Computed values

Task: estimate the rev-vdW-DF2 result for CH₃O* on Ru(101̄1) (lateral cell area: 0.93 nm²).
Answer: E_f/adsorbate (mean) at 9.7 per nm², gas references CH₄, H₂O and H₂ 0.61 eV and E_f/adsorbate (mean) at 10.8 per nm², gas references CH₄, H₂O and H₂ 0.87 eV

Task: estimate the r²SCAN on r²SCAN+rVV10 geometries result for the reaction Si-C + H2 → Si-H + H-C of one molecule with one Si-C bond in hydrogen-free a-SiOC containing 9 at.% carbon (Si₄₂C₁₀O₆₄ cell) (on average for 3 bonds taken as representative) (remark: the same calculation in r2SCAN+rVV10 missed its lab check on reaction energies; the glass is a bond-switching model).
Answer: reaction energy ΔE referenced to the isolated molecule and the bare glass, negative if favorable 1.21 eV

Task: estimate the optB88-vdW//rev-vdW-DF2 result for the reaction RuCl2(CO)* → RuCl(CO)* + Cl* on Ru/Si-terminated CsCl-type RuSi(110) (remark: this method puts whole depositions too far uphill).
Answer: energy of reaction with all species adsorbed separately 0.13 eV

Q: What does LDA give for an NbOI2-type monolayer of NbOI2 (in a form with no polar shift, on its own relaxed lattice) (remark: not checked against measurements; it has no polar well)?
A: The relative energy (polar phase set to zero) is 0.0 meV per 8-atom cell.

Q: What does HSE06 on r²SCAN geometries give for a Zn atom (bonded to 4 O at 1.90 to 2.00 Å) in amorphous InGaZnO_x (In/Ga/Zn molar ratio 2/1/1) (pristine, quenched model 1) (remark: such values missed their lab check; a learned potential made the glass)?
A: The C_Q(⁶⁷Zn) is 13.9 MHz.

Task: estimate the r2SCAN result for interstitial boron diffusion in fcc copper (path: the lowest for long-range travel) (remark: the same calculation in PBEsol missed its lab check).
Answer: ΔP_min, lowest principal value of the transition-state elastic dipole tensor less the orientational average of the ground-state one (P > 0 for expansion) -6.2 eV, middle eigenvalue of ΔP = P_saddle − ⟨P_ground state⟩, with ⟨ ⟩ the average over orientations (positive for lattice expansion) -1.2 eV and ΔP_max, largest principal elastic dipole of the transition state after subtracting the orientation-averaged ground-state dipole (positive for dilatation of the crystal) 12.2 eV

Q: What does HSE06 ΔSCF on r²SCAN+rVV10 geometries give for a Mo atom (bonded to 6 F, and to O of the surface) of intact adsorbed MoF6 on amorphous Al2O3 with 7.2 OH per nm² (coverage 0.90 per nm²) (remark: its lab check passed, but had no case like this; one small patch, and a learned potential made the glass; the surface is metastable, as it has a lower form; includes a rearrangement of the slab; its calibration, in a metal, may not carry over; at best metastable, as a reacted form is lower; a bond of the surface opens; less sure, as electrons probably drifted into a level that the hole pulls down; functionals disagree widely; less sure for a transition metal in a compound)?
A: The Mo 3d5/2 BE (vs. E_vac of the adsorbate-free surface, one-point calibration to experiment) is 240.85 eV.

Task: estimate the r²SCAN+rVV10//rev-vdW-DF2 result for CrB-type vanadium monoboride (remark: not checked against measurements).
Answer: harmonic formation enthalpy at 298 K -0.933 eV atom⁻¹

Task: estimate the HSE06 on r²SCAN geometries result for an O atom (bonded to 2 Ga and 1 Zn; 3.36 Å from the defect) at interstitial H (charge -1; as H on metal; nearest metals Zn at 1.7 Å, Zn at 1.7 Å, Ga at 2.5 Å, Zn at 3.0 Å and Ga at 3.2 Å) in amorphous InGaZnO_x (In/Ga/Zn molar ratio 1/1/2) (remark: such values missed their lab check; a learned potential made the glass; usually not the lowest form at this charge).
Answer: NQCC C_Q for ¹⁷O -5.00 MHz

Q: What does r2SCAN give for Bi at the Σ9 symmetric tilt grain boundary with [11̄0] tilt axis and (221) habit plane in fcc Au (solute replacing Au at 0.6 Å from the GB plane, coverage of 1 atom per 0.77 nm²) (remark: this method missed its lab check)?
A: The segregation energy relative to a substitutional site in bulk Au (negative = favorable segregation) is -0.32 eV.

Task: estimate the r²SCAN ΔSCF on r²SCAN+rVV10 geometries result for a C atom (bonded to 2 F, and to 2 Si of the surface) of intact adsorbed CF2 on adsorbate-free Si(100) with buckled Si-Si dimers in a p(2×2) arrangement (surface coverage 0.85 nm⁻²) (remark: not checked against measurements).
Answer: C 1s BE shift from C with 2 bonded F neighbors in CF₂ vapor -5.79 eV, initial-state component of the C 1s binding energy shift with respect to C coordinated by 2 F atoms in gaseous CF₂ -0.72 eV and screening term in ΔE_B(C 1s) relative to C bound to 2 F in CF₂(g) -5.07 eV

Task: estimate the rev-vdW-DF2 result for Si in place of one Ru atom 4.3 Å below the Al-terminated RuAl(100) surface.
Answer: z(Si) − z(top atoms of clean surface) -4.33 angstrom, Si offset from the lattice site 0.02 angstrom, d_min(Si–Al) 2.69 angstrom, d_min(Si–Ru) 2.85 angstrom, Bader net atomic charge Q(Si) -0.76 e and maximum host-atom displacement Δr_max 0.17 angstrom

Task: estimate the r2SCAN result for As on In's site in wurtzite InN (space group P63mc) (charge +2).
Answer: on-site force constant of As along the softest direction 26.5 eV/Å², intermediate principal value of the onsite force-constant tensor Φ_ii of the arsenic atom 26.7 eV/Å² and maximum principal value of the onsite force-constant tensor Φ_ii of the arsenic atom 26.7 eV/Å²

Task: estimate the HSE06 result for an O vacancy near the interface of amorphous SiO2 on amorphous InGaZnO4 (model 2) (1.7 Å into the amorphous SiO2 from interface 1, at a site bonded to 2 Si) (remark: one site in one model; includes a wider rearrangement of the stack; not converged with the cell's size; this method missed its lab check).
Answer: +2/0 trap level above the valence band edge of amorphous InGaZnO₄ 2.22 eV, separation between the amorphous InGaZnO₄ conduction-band edge and the +2/0 trap level, E_C − E_t 0.40 eV, +2/0 trap level above the valence band edge of amorphous SiO₂ 3.60 eV and separation between the amorphous SiO₂ conduction-band edge and the +2/0 trap level, E_C − E_t 3.87 eV

Task: estimate the r2SCAN result for a Zn atom (neighbours O at 1.91, 1.95 and 1.96 Å; H at 1.71 Å; nearest metal Zn at 2.81 Å; 1.71 Å from the defect) at interstitial H (charge 0; as H on metal; nearest metals Zn at 1.7 Å, Zn at 1.9 Å, In at 2.7 Å, Ga at 2.9 Å and Ga at 3.1 Å) in non-crystalline InGaZnO₄ formed by cooling at 270 kelvin per picosecond (remark: a learned potential made the glass; the structure isn't a minimum in HSE06; the isotropic part lacks core polarization; this form is never the stable one in HSE06).
Answer: ⁶⁷Zn Fermi contact coupling constant 1.1 MHz, ⁶⁷Zn hyperfine principal value (smallest in magnitude) -5.5 MHz, principal ⁶⁷Zn HFCC (middle in magnitude) -12.2 MHz and zinc-67 principal hyperfine parameter A of largest magnitude 21.0 MHz

Task: estimate the ωB97M-V/SMD//B3LYP-D4 result for H₃O⁺-assisted cleavage of the Nb–N bond in NbO(OH)₂-NHNbO(OH)₂ (a model cluster for the oxidized niobium nitride surface) by HF in water (explicit solvation by 3 extra waters, 1 molar etchant in preassociated form, bond from metal to entering group formed first) (remark: this method missed its lab check; includes the metal's uptake of water; the metal may hold too few waters; forms with a further bridge, which can be much lower, were left out).
Answer: relative electronic energy of the pre-reactive complex (separated reactants set to zero) -157.0 kJ mol⁻¹, E_el(TS1) − E_el(separated reactants) for Nb–F bond formation with H transfer -147.6 kJ mol⁻¹, relative electronic energy of the intermediate with the bond uncleaved and a new ligand other than water at the metal center (separated reactants = 0) -219.6 kJ mol⁻¹, electronic energy of the niobium–nitrogen bond cleavage transition state (TS2) referenced to the infinitely separated reactants -159.5 kJ mol⁻¹ and product complex (PC) electronic energy relative to infinitely separated reactants -268.2 kJ mol⁻¹

Task: estimate the r²SCAN+rVV10 result for one He atom in ZrSiO₄ (amorphous) (in the ring of 2 Zr, 3 Si and 5 O forming one cell's limiting constriction, whose centre lies 1.96 Å from the nearest atom of the undistorted network, shortest contact 2.18 Å for He···O) (remark: this method missed its lab check on average over such films; a learned potential made the glass).
Answer: activation energy of permeability (peak of the lowest-barrier path across the glass, gas-phase reference) 0.69 eV, energy barrier for diffusion along the easiest path through the glass (highest point minus lowest-energy site) 0.69 eV and change in the permeation barrier due to zero-point motion 0.07 eV

Q: What does RPBE ΔSCF on r²SCAN+rVV10 geometries give for a C atom (in C2H5; bonded to 3 H and C) of reacted ZnEt2 (split into C2H5Zn (on Ir) and C2H5 (on Ir)) on uncovered (111) face of iridium (surface coverage 0.98 nm⁻²) (remark: not checked against measurements; other products may be lower)?
A: The C 1s core-level shift vs. C bonded to 3 H and C in gaseous DEZ (adsorbate-free surface work function added) is -1.44 eV.

Task: estimate the LDA on r²SCAN+rVV10 geometries result for an O-site vacancy at the (100)-plane 180° domain wall in Pca2₁ orthorhombic Hf₀.₅Zr₀.₅O₂ (tetragonal displacement pattern kept, polar layers unshifted, cations ordered on alternate (001) planes, +2 charge state, defect at (x, y, z) = (0.25, 0.25, 0.25) of the nonpolar parent cell, 4-fold O site, areal defect density 1/(51 Å²) on the wall) (remark: not checked against measurements; the periodic cell distorts the wall's potential step; the wall slides freely from some places; the fixed cell favours places midway through a step; uncorrected for its images' field, which can attract the wall).
Answer: defect–wall interaction energy, with attraction counted as positive 0.490 eV

Task: estimate the scalar-relativistic Hartree-Fock result for an isolated pair of neutral Li and Y atoms (lowest electronic state found, relative to the separate atoms) (remark: not checked against measurements).
Answer: V(r = 0.1 Å) 8121.1 eV, V(r = 0.125 Å) 5624.0 eV, V(r = 0.15 Å) 4070.6 eV, V(r = 0.2 Å) 2355.5 eV, V(r = 0.25 Å) 1516.4 eV and V(r = 0.3 Å) 1052.2 eV

Q: What does a collision-limit estimate on r²SCAN-D4//PBE0-D3(BJ) give for the gas-phase reaction TiCp2(OMe)2 → TiCp2(OMe) + OMe (remark: not checked against measurements)?
A: The log10 of the upper-bound first-order rate constant (s⁻¹) in the high-pressure limit at 200 °C is -11.6, the log10 of the upper-bound first-order rate constant (s⁻¹) in the high-pressure limit at 300 °C is -6.2 and the log10 of the upper-bound first-order rate constant (s⁻¹) in the high-pressure limit at 400 °C is -2.4.

Q: What does binary-encounter-Bethe (BEB) theory on Hartree-Fock orbitals with an ωB97M-V threshold give for gaseous RhI(CO)3 (name: tricarbonyliodorhodium) (remark: not checked against measurements; Hartree-Fock's electronic state may differ from DFT's)?
A: The electron collisional ionisation rate coefficient in a Maxwellian plasma with kT_e = 2 eV is 9.8e-16 m³/s, the electron collisional ionisation rate coefficient in a Maxwellian plasma with kT_e = 3 eV is 5.9e-15 m³/s, the electron collisional ionisation rate coefficient in a Maxwellian plasma with kT_e = 5 eV is 3e-14 m³/s and the electron collisional ionisation rate coefficient in a Maxwellian plasma with kT_e = 10 eV is 1.3e-13 m³/s.

Q: What does r²SCAN on r²SCAN+rVV10 geometries give for an In atom (in C2H6In; bonded to 2 C, and to 2 N of the surface) of reacted InMe3 (split into C2H6In (on N) and CH3 (on Si)) on amorphous Si₃N₄ surface with 4.3 NH₂ and 4.3 NH groups per nm² (surface coverage 0.86 nm⁻²) (remark: one small patch, and a learned potential made the glass; the surface is metastable, as it has a lower form; other products may be lower)?
A: The net Bader charge of the indium atom in the ground state is 1.36 e, the QTAIM charge of In in the presence of the core hole, including the hole's charge is 1.73 e and the adsorbate's uptake of Bader electrons in response to core ionisation (overstates the charge transfer) is 0.28.

Q: What does harmonic transition-state theory on RPBE//rev-vdW-DF2 give for the elementary step CH₃NH* + * → CH₂NH* + H* on NbSi₂(101̄2) with Si termination?
A: The log10 of the rate constant of the forward reaction in s⁻¹ at 200 °C is -1.4, the log10 of the rate constant of the forward reaction in s⁻¹ at 300 °C is 1.1, the log10 of the rate constant of the forward reaction in s⁻¹ at 400 °C is 2.8 and the log10 of the site-normalized backward rate constant in s⁻¹ at unit coverages, 300 °C is 6.2.